At the r²SCAN + T-matrix and Boltzmann transport level, P_O in corundum-type Ga₂O₃ (q = -1, defect density 1×10²⁰ cm⁻³, without phonon-carrier scattering, orientational average) (remark: this method missed its lab check on dopants that give free carriers; the defect's scattering is probably a little low) shows a phonon thermal conductivity kph at room temperature for a Casimir length of 20 nm of 5.06 W/(m·K), a phonon thermal conductivity kph at room temperature for a Casimir length of 100 nm of 7.29 W/(m·K) and a phonon thermal conductivity kph at room temperature for a Casimir length of 1000 nm of 10.5 W/(m·K).

At the r²SCAN + T-matrix and Boltzmann transport level, Al_Si in 4H-SiC (4H structure, h site of the Si sublattice, defect charge -1, 1 × 10^20 defects per cm³, scattering by free carriers omitted) (remark: this method missed its lab check on dopants that give free carriers; the defect's scattering is probably a little low) shows a lattice thermal conductivity perpendicular to the c axis at room temperature of 411 W/(m·K) and a lattice thermal conductivity along the c axis at room temperature of 339 W/(m·K).

According to HSE06 (partly with r²SCAN force constants) + T-matrix and Boltzmann transport, Pb on Al's site in wurtzite AlN [P63mc] (charge +1, no free-carrier scattering, 1e20 defects/cm³, averaged over directions) (remark: the same calculation in r2SCAN missed its lab check on dopants that give free carriers; from a small supercell, whose images affect the defect strongly) has a lattice thermal conductivity at room temperature with defect scattering from the mass difference only of 118 W/(m·K).

At the HSE06 (partly with r²SCAN force constants) + T-matrix and Boltzmann transport level, an Er substitutional on In in rhombohedral indium gallium zinc oxide [No. 160] (charge-neutral defect, ordered configuration, averaged over crystal directions) (remark: the same calculation in r2SCAN missed its lab check; the real, disordered material conducts heat much less well) shows a lattice contribution to the thermal conductivity at room temperature with 1 × 10¹⁷ defects per cm³ of 25.4 W/(m·K), a phononic thermal conductivity at room temperature with 1 × 10¹⁸ defects per cubic centimeter of 25.3 W/(m·K), a lattice thermal conductivity (LTC) with 1 × 10^19 defects/cm^3 at room temperature of 24.9 W/(m·K), a lattice thermal conductivity (LTC) with 1 × 10^20 defects/cm^3 at room temperature of 22.6 W/(m·K) and a κL at room temperature with 1 × 10²¹ defects/cm³ of 16.2 W/(m·K).

At the HSE06 (partly with r²SCAN force constants) + T-matrix and Boltzmann transport level, Hf_Si in Si (charge q = 0, with off-site relaxation of Hf) (remark: the same calculation in r2SCAN missed its lab check; rough, as it's largely extrapolated to long waves; from a small supercell, whose images affect the defect strongly) shows a κL at room temperature with 1 × 10²¹ defects/cm³ of 12.8 W/(m·K).

According to HSE06 (partly with r²SCAN force constants) + T-matrix and Boltzmann transport, S on C's site in C [Fd-3m] (charge +1, 1 unpaired electron, no free-carrier scattering) (remark: the same calculation in r2SCAN missed its lab check on dopants that give free carriers; leaves out scattering by the defect's spin or reorientation; from a small supercell, whose images affect the defect strongly; the force constants are rough) has a lattice contribution to the thermal conductivity at room temperature with 1 × 10¹⁷ defects per cm³ of 2590 W/(m·K), a phononic thermal conductivity at room temperature with 1 × 10¹⁸ defects per cubic centimeter of 2390 W/(m·K), a lattice thermal conductivity (LTC) with 1 × 10^19 defects/cm^3 at room temperature of 1610 W/(m·K) and a lattice thermal conductivity (LTC) with 1 × 10^20 defects/cm^3 at room temperature of 657 W/(m·K).

At the PBEsol (partly with r²SCAN force constants) + T-matrix and Boltzmann transport level, Na_Zn in ZnO (charge state -1, free-carrier scattering neglected, defect concentration 1 × 10²⁰ cm⁻³) (remark: the same calculation in r2SCAN missed its lab check on dopants that give free carriers; the defect's scattering is probably a little low) shows a lattice thermal conductivity perpendicular to the c axis at room temperature of 37.7 W/(m·K) and a lattice thermal conductivity along the c axis at room temperature of 40.5 W/(m·K).

At the HSE06 (partly with r²SCAN force constants) + T-matrix and Boltzmann transport level, P_In in cubic In₂O₃ (C2 site of the In sublattice, net charge +2, ignoring scattering by free electrons and holes) (remark: the same calculation in r2SCAN missed its lab check on dopants that give free carriers; the defect's scattering is probably a little low; rough, as it's largely extrapolated to long waves) shows a κL at room temperature with 1 × 10²¹ defects/cm³ of 3.78 W/(m·K).

At the r²SCAN + T-matrix and Boltzmann transport level, C_Be in α-BeO (1E20 defects/cm3 of charge -4, C shifted off its lattice site (interstitial-like, adjacent vacancy), phonon scattering by carriers not included) (remark: this method missed its lab check on dopants that give free carriers; the defect's scattering is probably a little low) shows a lattice thermal conductivity perpendicular to the c axis at room temperature of 91.4 W/(m·K) and a lattice thermal conductivity along the c axis at room temperature of 94.8 W/(m·K).

According to HSE06 (partly with r²SCAN force constants) + T-matrix and Boltzmann transport, Ca_Si in zinc-blende Ge₀.₅Si₀.₅ (modeled as ordered, uncharged defect, with off-centering of the calcium atom) (remark: the same calculation in r2SCAN missed its lab check; rough, as it's largely extrapolated to long waves; rough, as its electronic state depends on the k-points; the real, disordered material conducts heat much less well; rough, as it relaxed to another structure than r2SCAN's; that move may be an artifact of one k-point; rough, as its distortion may be an artifact of one k-point) has a κL at room temperature with 1 × 10²¹ defects/cm³ of 7.25 W/(m·K).